Computed values

Within PBEsol, orthorhombic ScCdRbSe₃ (space group No. 63) is found to have a net moment of 0.00 μB per atom.

orthorhombic AlZnZr (space group No. 74) was studied in r2SCAN (remark: the magnetic order is undecided), where its net moment equals 0.00 μB per atom.